Simulation summary

N on O's site next to Sr on La's site in hexagonal La2O3 (P-3m1) (charge +3, spin 1/2, on the O site with 4 La at a mean 2.39 Å, about C1 symmetry, nucleus: Sr with 7 O at 2.42 to 2.86 Å and 1 N at 2.66 Å, part of the defect, 2.66 Å from the atom with the most spin) was studied in PBEsol on HSE06 geometries, where its integrated spin magnetization in the atom's Voronoi volume equals 0.003 electrons.

La_{Hf}-Hᵢ in hafnium oxide (Pca2₁) (charge +1, spin 1/2, about C1 symmetry, nucleus: Hf with 7 O at 2.02 to 2.26 Å, 4.02 Å from the atom with the most spin) was studied in PBEsol on HSE06 geometries (remark: a lower, rearranged state exists; the electron may be partly the host's own), where its integrated spin magnetization in the atom's Voronoi volume equals 0.007 electrons.

Within PBEsol on HSE06 geometries, Se_{Si} in zinc-blende Si₀.₅Ge₀.₅ (an ordered alloy, charge +1, spin 1/2, about Td symmetry, nucleus: Ge with 4 Si at 2.40 Å, 3.93 Å from the atom with the most spin, mean of 12 alike) is found to have an integrated spin magnetization in the atom's Voronoi volume of 0.003 electrons.

Feᵢ in ZB gallium arsenide (charge +2, spin 2, about C3v symmetry, nucleus: Ga with 4 As at 2.44 to 2.51 Å, 5.12 Å from the atom with the most spin) was studied in r2SCAN on HSE06 geometries, where its integrated spin magnetization in the atom's Voronoi volume equals -0.006 electrons.

S_{C}-Cᵢ in 4H-silicon carbide (P6₃mc) (4H polytype, charge +1, spin 1/2, on the hexagonal site of C, about C1 symmetry, nucleus: C with 1 C at 1.42 Å and 3 Si at 1.81 to 1.87 Å, 1.42 Å from the atom with the most spin) was studied in r2SCAN on HSE06 geometries, where its integrated spin magnetization in the atom's Voronoi volume equals 0.084 electrons.

B_{Si}-P_{Si} in zircon-type hafnium silicate (charge -1, spin 1/2, about C1 symmetry, nucleus: P with 4 O at 1.60 to 1.68 Å, part of the defect and with the most spin) was studied in r2SCAN on HSE06 geometries (remark: this charge is never the stable one), where its integrated spin magnetization in the atom's Voronoi volume equals 0.478 electrons.

Sc_{Hf}-Hᵢ in ordered Hf₀.₅Zr₀.₅O₂ (Pc) (polar orthorhombic phase, Hf and Zr in alternate (001) planes, charge -1, spin 1/2, about C1 symmetry, nucleus: Zr with 7 O at 2.05 to 2.25 Å, 3.54 Å from the atom with the most spin) was studied in PBEsol on HSE06 geometries (remark: this charge is never the stable one), where its integrated spin magnetization in the atom's Voronoi volume equals 0.025 electrons.

Within r2SCAN on HSE06 geometries, Si_{Al}-Si_{Al} in sapphire (alumina) (charge +1, spin 1/2, about C1 symmetry, nucleus: O with 1 Si at 1.70 Å and 2 Al at 1.85 to 1.96 Å, 2.45 Å from the atom with the most spin) (remark: this charge is never the stable one) is found to have an integrated spin magnetization in the atom's Voronoi volume of 0.084 electrons.

Hf on Ga's site next to Mg on Ga's site in β-Ga2O3 (C2/m) (charge +1, spin 1/2, on the Ga site with 6 O at a mean 2.00 Å and the Ga site with 6 O at a mean 2.00 Å, about C1 symmetry, nucleus: Hf with 6 O at 1.97 to 2.18 Å, part of the defect, 4.8 Å from the atom with the most spin) was studied in DD-PBE0 on HSE06 geometries, where its integrated spin magnetization in the atom's Voronoi volume equals 0.000 electrons.

Within PBEsol on HSE06 geometries, Cd_{Si} in β-silicon nitride (charge -1, spin 1/2, about Cs symmetry, nucleus: Cd with 4 N at 2.04 to 2.14 Å, part of the defect, 2.14 Å from the atom with the most spin) is found to have an integrated spin magnetization in the atom's Voronoi volume of 0.011 electrons.

Within PBEsol on HSE06 geometries, Cl on Si's site in diamond cubic Si (Fd-3m) (charge 0, spin 1/2, about C1 symmetry, nucleus: Si with 4 Si at 2.35 to 2.36 Å, 3.65 Å from the atom with the most spin) (remark: may be spin-contaminated) is found to have an integrated spin magnetization in the atom's Voronoi volume of 0.020 electrons.

Nb on Sn's site next to Zn on Sn's site in rutile SnO2 (P42/mnm) (charge 0, spin 1/2, about Cs symmetry, nucleus: Sn with 6 O at 2.05 to 2.07 Å, 4.8 Å from the atom with the most spin, mean of 2 alike) was studied in DD-PBE0 on HSE06 geometries, where its integrated spin magnetization in the atom's Voronoi volume equals 0.000 electrons.